First-principles data

Compound & System & Method & Remark & Result \\
\hline
amorphous Ga-Zn oxide (Ga:Zn = 5:1) & O atom (bonded to 2 Ga and 1 Zn at 1.81 to 2.08 Å), defect-free, quenched sample 6 & LAK on r2SCAN geometries & such values missed their lab check; a learned potential made the glass & nuclear quadrupole coupling constant C_Q of ¹⁷O 4.31 MHz \\
a-InGaZnO (In:Ga:Zn = 2:3:1) & O atom (bonded to 1 Ga and 2 Zn; 3.53 Å from the defect) at an O vacancy (charge 0; the missing O was bonded to 1 In and 2 Ga; nearest metals In at 1.3 Å, Ga at 1.8 Å, Ga at 2.4 Å, In at 3.3 Å and Zn at 3.5 Å) & LAK on r2SCAN geometries & such values missed their lab check; a learned potential made the glass & nuclear quadrupole coupling constant C_Q of ¹⁷O 4.42 MHz \\
amorphous GaZnO_x (Ga/Zn = 1/2) & O atom (bonded to 1 Ga and 3 Zn; 3.30 Å from the defect) at an O vacancy holding one H (charge +1; as H on metal; the missing O was bonded to 1 Ga and 2 Zn; nearest metals Ga at 1.7 Å, Zn at 1.9 Å, Zn at 3.3 Å, Zn at 3.3 Å and Ga at 3.3 Å) & LAK on r2SCAN geometries & such values missed their lab check; a learned potential made the glass & nuclear quadrupole coupling constant C_Q of ¹⁷O -1.52 MHz \\
a-InGaZnO (In:Ga:Zn = 1:1:2) & O atom (bonded to 2 In and 2 Zn; 3.54 Å from the defect) at an O vacancy (charge +2; the missing O was bonded to 1 Ga and 3 Zn; nearest metals Zn at 2.1 Å, Zn at 2.3 Å, Ga at 2.9 Å, Zn at 2.9 Å and Zn at 3.4 Å) & r2SCAN meta-GGA & such values missed their lab check; a learned potential made the glass & nuclear quadrupole coupling constant C_Q of ¹⁷O 1.70 MHz; electric field gradient asymmetry parameter 0.49 \\
amorphous InZnO_x (In/Zn = 5/1) & O atom (bonded to 4 In; 3.14 Å from the defect) at an O vacancy holding two H (charge 0; as two H on metals; the missing O was bonded to 3 In; nearest metals In at 1.8 Å, In at 2.2 Å, In at 2.3 Å, In at 3.1 Å and In at 3.3 Å) & r2SCAN meta-GGA & such values missed their lab check; a learned potential made the glass; includes a lasting rearrangement of the glass & nuclear quadrupole coupling constant C_Q of ¹⁷O -2.48 MHz; electric field gradient asymmetry parameter 0.31 \\
amorphous InGaZnO$_{4}$ generated with a cooling rate of 3 K/ps & O atom (bonded to 1 In and 2 Ga; to 2 In and 2 Ga without the defect; 2.72 Å from the defect) at an O vacancy holding one H (charge -1; as H on metal; the missing O was bonded to 1 In, 1 Ga and 2 Zn; nearest metals Zn at 1.3 Å, Ga at 1.9 Å, Zn at 1.9 Å, In at 2.6 Å and Ga at 3.2 Å) & HSE06 on r2SCAN geometries & such values missed their lab check; a learned potential made the glass; it may ionize in a larger cell; metals trap two of the electrons, and in HSE06 such forms are almost never as stable as charge +1 & nuclear quadrupole coupling constant C_Q of ¹⁷O -5.25 MHz \\
amorphous InGaO_x (In/Ga = 2/1) & O atom (bonded to 2 In and 1 Ga at 1.86 to 2.15 Å), sample 5, generated by quenching, no defect introduced & r2SCAN with semicore states & such values missed their lab check; a learned potential made the glass & nuclear quadrupole coupling constant C_Q of ¹⁷O 5.34 MHz \\
amorphous In-Ga-Zn oxide (In:Ga:Zn = 4:1:1) & O atom (bonded to 4 In; 3.23 Å from the defect) at an O vacancy (charge 0; the missing O was bonded to 4 In; nearest metals In at 1.9 Å, In at 2.2 Å, In at 2.3 Å, In at 2.7 Å and In at 3.9 Å) & HSE06 on r2SCAN geometries & such values missed their lab check; a learned potential made the glass & nuclear quadrupole coupling constant C_Q of ¹⁷O 1.76 MHz \\
amorphous In-Zn oxide (In:Zn = 2:1) & O atom (bonded to 4 In; 2.96 Å from the defect) at an O vacancy holding one H (charge +1; as H on metal; the missing O was bonded to 2 In and 2 Zn; nearest metals Zn at 2.2 Å, Zn at 2.3 Å, In at 2.3 Å, In at 2.6 Å and In at 3.0 Å) & r2SCAN meta-GGA & such values missed their lab check; a learned potential made the glass; the sign means little, as η is near 1 & nuclear quadrupole coupling constant C_Q of ¹⁷O -1.73 MHz; electric field gradient asymmetry parameter 0.97 \\
amorphous InGaO_x (In/Ga = 1/5) & O atom (bonded to 3 Ga; 3.50 Å from the defect) at interstitial H (charge -1; as a hydroxyl; nearest metals In at 2.5 Å, Ga at 2.6 Å, Ga at 2.6 Å, In at 3.0 Å and Ga at 3.2 Å) & HSE06 on r2SCAN geometries & such values missed their lab check; a learned potential made the glass; metals trap two of the electrons, and in HSE06 such forms are almost never as stable as charge +1 & nuclear quadrupole coupling constant C_Q of ¹⁷O 5.00 MHz \\
amorphous InGaO_x (In/Ga = 3/1) & O atom (bonded to 2 In and 1 Ga; 3.13 Å from the defect) at an O vacancy (charge 0; the missing O was bonded to 3 In; nearest metals In at 1.6 Å, In at 2.2 Å, In at 2.6 Å, In at 2.8 Å and Ga at 3.0 Å) & r2SCAN meta-GGA & such values missed their lab check; a learned potential made the glass & nuclear quadrupole coupling constant C_Q of ¹⁷O 6.24 MHz; electric field gradient asymmetry parameter 0.14 \\
amorphous In-Ga-Zn oxide (In:Ga:Zn = 2:1:3) & O atom (bonded to 2 In and 1 Ga; to 3 In and 1 Ga without the defect; 3.59 Å from the defect) at an O vacancy holding two H (charge +2; as one H on metal and a hydroxyl; the missing O was bonded to 1 Ga and 3 Zn; nearest metals Zn at 1.9 Å, Zn at 2.0 Å, Zn at 2.3 Å, Ga at 3.1 Å and Zn at 3.4 Å) & LAK on r2SCAN geometries & such values missed their lab check; a learned potential made the glass; the sign means little, as η is near 1 & nuclear quadrupole coupling constant C_Q of ¹⁷O 4.33 MHz \\
a-InGaZnO (In:Ga:Zn = 5:1:6) & O atom (bonded to 3 In and 1 Zn; 3.84 Å from the defect) at interstitial H (charge -1; as a hydroxyl; nearest metals Zn at 2.4 Å, Zn at 2.4 Å, Zn at 2.4 Å, Ga at 2.6 Å and In at 2.7 Å) & LAK on r2SCAN geometries & such values missed their lab check; a learned potential made the glass; it may ionize in a larger cell; metals trap two of the electrons, and in HSE06 such forms are almost never as stable as charge +1; includes a lasting rearrangement of the glass; the sign means little, as η is near 1 & nuclear quadrupole coupling constant C_Q of ¹⁷O 1.96 MHz \\
a-InGaZnO (In:Ga:Zn = 1:4:1) & O atom (bonded to 3 Ga; 3.29 Å from the defect) at an O vacancy (charge 0; the missing O was bonded to 1 In, 1 Ga and 1 Zn; nearest metals Ga at 1.5 Å, In at 1.6 Å, Zn at 2.2 Å, Ga at 3.3 Å and Ga at 3.6 Å) & r2SCAN meta-GGA & such values missed their lab check; a learned potential made the glass & nuclear quadrupole coupling constant C_Q of ¹⁷O 4.37 MHz; electric field gradient asymmetry parameter 0.51 \\
amorphous Ga-Zn oxide (Ga:Zn = 2:1) & O atom (bonded to 2 Ga and 1 Zn at 1.87 to 1.94 Å), defect-free, quenched sample 7 & LAK on r2SCAN geometries & such values missed their lab check; a learned potential made the glass & nuclear quadrupole coupling constant C_Q of ¹⁷O 6.15 MHz \\
amorphous GaZnO_x (Ga/Zn = 1/5) & O atom (bonded to 1 Ga and 3 Zn; 2.98 Å from the defect) at an O vacancy (charge 0; the missing O was bonded to 4 Zn; nearest metals Zn at 1.6 Å, Zn at 1.7 Å, Zn at 1.9 Å, Zn at 2.4 Å and Zn at 3.1 Å) & HSE06 on r2SCAN geometries & such values missed their lab check; a learned potential made the glass; the sign means little, as η is near 1 & nuclear quadrupole coupling constant C_Q of ¹⁷O 2.99 MHz \\
a-InGaZnO (In:Ga:Zn = 3:2:1) & O atom (bonded to 2 In and 1 Ga; to 2 In, 1 Ga and 1 Zn without the defect; 3.67 Å from the defect) at interstitial H (charge +1; as a hydroxyl; nearest metals In at 2.4 Å, In at 2.6 Å, Ga at 3.0 Å, In at 3.1 Å and In at 3.3 Å) & HSE06 on r2SCAN geometries & such values missed their lab check; a learned potential made the glass & nuclear quadrupole coupling constant C_Q of ¹⁷O -4.69 MHz \\
amorphous GaZnO_x (Ga/Zn = 1/1) & O atom (bonded to 3 Ga; 2.80 Å from the defect) at an O vacancy holding one H (charge +1; as H on metal; the missing O was bonded to 1 Ga and 3 Zn; nearest metals Ga at 1.9 Å, Zn at 2.1 Å, Zn at 2.7 Å, Ga at 2.8 Å and Zn at 3.1 Å) & LAK on r2SCAN geometries & such values missed their lab check; a learned potential made the glass & nuclear quadrupole coupling constant C_Q of ¹⁷O 5.49 MHz \\
a-InGaZnO (In:Ga:Zn = 1:1:4) & O atom (bonded to 4 Zn; 2.86 Å from the defect) at an O vacancy holding one H (charge -1; as H on metal; the missing O was bonded to 1 In and 2 Zn; nearest metals Zn at 1.6 Å, Zn at 1.8 Å, In at 1.8 Å, Zn at 2.8 Å and In at 2.9 Å) & HSE06 on r2SCAN geometries & such values missed their lab check; a learned potential made the glass; metals trap two of the electrons, and in HSE06 such forms are almost never as stable as charge +1 & nuclear quadrupole coupling constant C_Q of ¹⁷O -3.01 MHz \\
amorphous InGaO_x (In/Ga = 1/2) & O atom (bonded to 2 In and 1 Ga; 2.55 Å from the defect) at an O vacancy holding two H (charge 0; as two H on metals; the missing O was bonded to 1 In and 2 Ga; nearest metals Ga at 2.0 Å, Ga at 2.2 Å, In at 2.3 Å, Ga at 2.8 Å and Ga at 3.5 Å) & HSE06 on r2SCAN geometries & such values missed their lab check; a learned potential made the glass & nuclear quadrupole coupling constant C_Q of ¹⁷O 4.98 MHz \\
a-InGaZnO (In:Ga:Zn = 1:2:1) & O atom (bonded to 1 In, 1 Ga and 1 Zn; 3.40 Å from the defect) at interstitial H (charge +1; as a hydroxyl; nearest metals Zn at 2.4 Å, Ga at 2.4 Å, In at 2.6 Å, In at 2.6 Å and In at 2.7 Å) & r2SCAN meta-GGA & such values missed their lab check; a learned potential made the glass & nuclear quadrupole coupling constant C_Q of ¹⁷O 2.88 MHz; electric field gradient asymmetry parameter 0.26 \\
amorphous In-Ga-Zn oxide (In:Ga:Zn = 1:3:2) & O atom (bonded to 1 Ga and 3 Zn at 1.89 to 2.06 Å), defect-free, quenched sample 8 & LAK on r2SCAN geometries & such values missed their lab check; a learned potential made the glass & nuclear quadrupole coupling constant C_Q of ¹⁷O -2.76 MHz \\
amorphous InGaO_x (In/Ga = 1/1) & O atom (bonded to 1 In and 3 Ga; 2.63 Å from the defect) at an O vacancy holding one H (charge +1; as H on metal; the missing O was bonded to 2 In and 2 Ga; nearest metals Ga at 2.1 Å, In at 2.2 Å, Ga at 2.4 Å, In at 2.9 Å and In at 3.4 Å) & r2SCAN meta-GGA & such values missed their lab check; a learned potential made the glass; the structure isn't a minimum in HSE06 & nuclear quadrupole coupling constant C_Q of ¹⁷O 2.34 MHz; electric field gradient asymmetry parameter 0.43 \\
amorphous Ga$_{2}$O$_{3}$ (a-Ga$_{2}$O$_{3}$) & O atom (bonded to 3 Ga; 2.59 Å from the defect) (the lower in coupling of 2 such) at an O vacancy holding one H (charge -1; as H on metal; the missing O was bonded to 3 Ga; nearest metals Ga at 1.9 Å, Ga at 2.0 Å, Ga at 2.2 Å, Ga at 3.0 Å and Ga at 3.2 Å) & HSE06 on r2SCAN geometries & such values missed their lab check; a learned potential made the glass; metals trap two of the electrons & nuclear quadrupole coupling constant C_Q of ¹⁷O 5.13 MHz \\